Computed values

Formula  Space group  System  Theory  Remark  Result
YNi2Zn4 (001)  #136  film thickness 8.0 Å  r²SCAN  -  density of states within about 0.2 eV of the Fermi level 0.519 states/eV per atom
HfTa4Nb5  #123  -  GGA-PBEsol  -  density of states within about 0.2 eV of the Fermi level 1.473 states/eV per atom
Pt2PdB (100)  #63  film thickness 6.7 Å  r²SCAN  doubtful  density of states within about 0.2 eV of the Fermi level 0.412 states/eV per atom
LaRhPdSi2  #119  -  r²SCAN  -  density of states within about 0.2 eV of the Fermi level 0.748 states/eV per atom
Ta4C2SbAs  P-6m2  (11-20) surface, 5.0 Å film  r²SCAN  -  density of states within about 0.2 eV of the Fermi level 0.526 states/eV per atom
CoAlF6  R-3  -  GGA-PBEsol  -  density of states within about 0.2 eV of the Fermi level 0.775 states/eV per atom; spin polarisation near the Fermi level -100 %; shear modulus (Hill average) 45.45 GPa; Young's modulus (Hill average) 93.41 GPa; elastic constant C11 81.67 GPa; elastic constant C12 -26.90 GPa
TaSnSe2 (11-20)  #187  film thickness 8.5 Å  r2SCAN-L  -  density of states within about 0.2 eV of the Fermi level 0.360 states/eV per atom
YRh2Zn4 (100)  #136  film thickness 3.7 Å  GGA-PBEsol  -  density of states within about 0.2 eV of the Fermi level 0.401 states/eV per atom
ZrPt7Si2 (100)  #139  film thickness 7.9 Å  r²SCAN  -  density of states within about 0.2 eV of the Fermi level 0.408 states/eV per atom
Pd5Au2Te (100)  #139  film thickness 8.1 Å  r²SCAN  -  density of states within about 0.2 eV of the Fermi level 0.509 states/eV per atom
TiWB2  Amm2  (110) surface, 4.4 Å film  r²SCAN  -  density of states within about 0.2 eV of the Fermi level 0.611 states/eV per atom
Y3NiZn2Al3  P-62m  (10-10) surface, 18.0 Å film  GGA-PBEsol  -  density of states within about 0.2 eV of the Fermi level 0.767 states/eV per atom